Hf2CO in I41/amd / PBEsol (remark: without LO-TO splitting) / ω_max(Γ): 660 cm-1
Pb4SSe2Te in P2/m / optB88-vdW (remark: doubtful) / directional harmonic mean hole mass ⟨1/mh*⟩⁻¹: 0.134 mₑ
ZnGa2In in P4/mmm / WC (remark: doubtful) / average electron speed at the Fermi level: 12.28 10⁵ m/s
TaW2Ga in P4/mmm / PBEsol / frequency of the lowest Γ-point optical mode (negative values denote imaginary frequencies): 119.7 cm-1 / e-ph resistivity at room temperature (I ∥ ab): 45.33 micro-ohm cm / phonon-induced electrical resistivity in the c direction at room temperature: 18.05 micro-ohm cm / electron-phonon coupling constant λ: 0.523 / average distance an electron travels between collisions at room temperature: 4.011 nm
VP4 in C2/c, (100) biaxial strain, ε∥ = -2.4%, ε⊥ = 0 / r²SCAN (remark: without LO-TO splitting) / ω_max(Γ): 523 cm-1
Sn2Ge3Si3 in Cm / r2SCAN+rVV10 / electron band mass: 0.24 mₑ
Ta4Si2CN in P-3m1 / HSE06 (remark: doubtful: the k-mesh, or the interpolation on it, may be too coarse) / average DOS within approximately ±0.2 eV of the Fermi level: 0.241 states/eV per atom
Ga2ZnCoLa in I-4m2 / PBEsol / single-crystal elastic constant C13: 79.31 GPa / single-crystal elastic constant C33: 114.2 GPa / single-crystal elastic constant C44: 35.27 GPa / highest spin magnetic moment among all atomic sites: 0.954 Bohr magnetons / Poisson's ratio from the Hill-averaged bulk and shear moduli: 0.345 / polycrystalline longitudinal elastic wave velocity vl: 4.288 km s⁻¹